DFT results

DFT (r2SCAN) run on LaRhIr2Al4 (R-3m, no. 166), 193Ir Mössbauer parameters finished: QS(Ir) = -0.18 mm/s, electric field gradient Vzz at Ir = -1.18 ×10²¹ V/m², Ir quadrupolar asymmetry parameter ηQ = 0.00
DFT (r2SCAN) run on Ta6Mo3Ir (P21/m, no. 11), 193Ir Mössbauer parameters finished: QS(Ir) = -1.55 mm/s, electric field gradient Vzz at Ir = -10.0 ×10²¹ V/m², Ir quadrupolar asymmetry parameter ηQ = 0.09
DFT (r2SCAN) run on Pd2Cu2Au (C2/m, no. 12), 197Au Mössbauer parameters finished: QS(Au) = 0.85 mm/s, electric field gradient Vzz at Au = 7.79 ×10²¹ V/m², Au quadrupolar asymmetry parameter ηQ = 0.41
DFT (r2SCAN) run on Y2CoIr (Fm-3m, no. 225), 193Ir Mössbauer parameters finished: QS(Ir) = -0.32 mm/s, electric field gradient Vzz at Ir = -2.08 ×10²¹ V/m², Ir quadrupolar asymmetry parameter ηQ = 0.00
r²SCAN+rVV10 run on Pr3Au3Sb4 (I-43d), 197Au Mössbauer spectrum finished: QS(Au) = -0.11 mm/s, electric field gradient Vzz at Au = -1.01 ×10²¹ V/m², Au quadrupolar asymmetry parameter ηQ = 0.00
r²SCAN+rVV10 run on Sr2AuBi2 (C2/m, no. 12), 197Au Mössbauer parameters finished: QS(Au) = 2.71 mm/s, electric field gradient Vzz at Au = 25.2 ×10²¹ V/m², Au quadrupolar asymmetry parameter ηQ = 0.28
r²SCAN+rVV10 run on Au3SbTe (R3m, no. 160), 197Au Mössbauer parameters finished: QS(Au) = -4.39 mm/s, electric field gradient Vzz at Au = -41.3 ×10²¹ V/m², Au quadrupolar asymmetry parameter ηQ = 0.00
DFT (r2SCAN) run on LaAuGe2 (Cmcm, no. 63), 197Au Mössbauer parameters finished: QS(Au) = -0.47 mm/s, electric field gradient Vzz at Au = -4.13 ×10²¹ V/m², Au quadrupolar asymmetry parameter ηQ = 0.65
DFT (r2SCAN) run on Sr2MgIrGa2 (Ibam, no. 72), 193Ir Mössbauer parameters finished: QS(Ir) = 0.54 mm/s, electric field gradient Vzz at Ir = 3.34 ×10²¹ V/m², Ir quadrupolar asymmetry parameter ηQ = 0.49
DFT (r2SCAN) run on Zr6AuC4 (Cmcm), 197Au Mössbauer spectrum finished: QS(Au) = 3.27 mm/s, electric field gradient Vzz at Au = 27.3 ×10²¹ V/m², Au quadrupolar asymmetry parameter ηQ = 0.91
r²SCAN+rVV10 run on Au2GeTe3 (Cmc21, no. 36), 197Au Mössbauer parameters finished: QS(Au) = 0.88 mm/s, electric field gradient Vzz at Au = 7.91 ×10²¹ V/m², Au quadrupolar asymmetry parameter ηQ = 0.54
DFT (r2SCAN) run on GaIrO4 (P21/c, no. 14), 193Ir Mössbauer parameters finished: QS(Ir) = 4.70 mm/s, electric field gradient Vzz at Ir = 28.3 ×10²¹ V/m², Ir quadrupolar asymmetry parameter ηQ = 0.69
r²SCAN+rVV10 run on BaAu2SiS4 (I222), 197Au Mössbauer spectrum finished: QS(Au) = -4.70 mm/s, electric field gradient Vzz at Au = -44.3 ×10²¹ V/m², Au quadrupolar asymmetry parameter ηQ = 0.01
DFT (r2SCAN) run on BaIrCuAl5 (Imm2, no. 44), 193Ir Mössbauer parameters finished: QS(Ir) = -0.64 mm/s, electric field gradient Vzz at Ir = -4.02 ×10²¹ V/m², Ir quadrupolar asymmetry parameter ηQ = 0.47
r²SCAN+rVV10 run on AuCl (I41/amd, no. 141), 197Au Mössbauer parameters finished: QS(Au) = -3.34 mm/s, electric field gradient Vzz at Au = -31.4 ×10²¹ V/m², Au quadrupolar asymmetry parameter ηQ = 0.07
DFT (r2SCAN) run on Ca2IrCu2 (C2/c), 193Ir Mössbauer spectrum finished: QS(Ir) = -2.27 mm/s, electric field gradient Vzz at Ir = -14.7 ×10²¹ V/m², Ir quadrupolar asymmetry parameter ηQ = 0.07
DFT (r2SCAN) run on La6Rh2IrN (R3), 193Ir Mössbauer spectrum finished: QS(Ir) = -1.62 mm/s, electric field gradient Vzz at Ir = -10.5 ×10²¹ V/m², Ir quadrupolar asymmetry parameter ηQ = 0.00
DFT (r2SCAN) run on Hf4Au2CN (P-3m1, no. 164), 197Au Mössbauer parameters finished: QS(Au) = -5.27 mm/s, electric field gradient Vzz at Au = -49.6 ×10²¹ V/m², Au quadrupolar asymmetry parameter ηQ = 0.00
r²SCAN+rVV10 run on Cs6Au2H3Cl (C2/m), 197Au Mössbauer spectrum finished: QS(Au) = 2.21 mm/s, electric field gradient Vzz at Au = 20.3 ×10²¹ V/m², Au quadrupolar asymmetry parameter ηQ = 0.41
DFT (r2SCAN) run on Ti4AuSnN2 (P-6m2, no. 187), 197Au Mössbauer parameters finished: QS(Au) = -3.63 mm/s, electric field gradient Vzz at Au = -34.2 ×10²¹ V/m², Au quadrupolar asymmetry parameter ηQ = 0.00
DFT (r2SCAN) run on Ce2IrIn8 (P4/mmm), 193Ir Mössbauer spectrum finished: QS(Ir) = -0.21 mm/s, electric field gradient Vzz at Ir = -1.39 ×10²¹ V/m², Ir quadrupolar asymmetry parameter ηQ = 0.00
r²SCAN+rVV10 run on RbLi2Au2Sb2 (R-3m, no. 166), 197Au Mössbauer parameters finished: QS(Au) = 2.50 mm/s, electric field gradient Vzz at Au = 23.5 ×10²¹ V/m², Au quadrupolar asymmetry parameter ηQ = 0.00
r²SCAN+rVV10 run on K2AuAsS4 (P21/m), 197Au Mössbauer spectrum finished: QS(Au) = -5.98 mm/s, electric field gradient Vzz at Au = -54.5 ×10²¹ V/m², Au quadrupolar asymmetry parameter ηQ = 0.46
DFT (r2SCAN) run on Sr2Ni3IrGe4 (P-4m2), 193Ir Mössbauer spectrum finished: QS(Ir) = -0.10 mm/s, electric field gradient Vzz at Ir = -0.63 ×10²¹ V/m², Ir quadrupolar asymmetry parameter ηQ = 0.00